We ran r2SCAN+rVV10 on ordered Rb0.4K0.6Br (C2/m, monoclinic) and found that its nearest-neighbour bond length d(K–Br) is 3.10 Å and its nearest-neighbour bond length d(Rb–Br) is 3.49 Å. We ran r2SCAN+rVV10 on CsCmS4 (P4/nbm, tetragonal) and found that its S–S nearest-neighbor distance is 2.10 Å, its closest curium–sulfur separation is 2.90 Å and its nearest-neighbour bond length d(Cs–S) is 3.57 Å.